DFT results

* TlCaSCl (space group R3m): r²SCAN+rVV10 c13 16.48 GPa, c33 37.32 GPa, c44 11.37 GPa, polycrystalline Poisson's ratio ν (Hill average) 0.282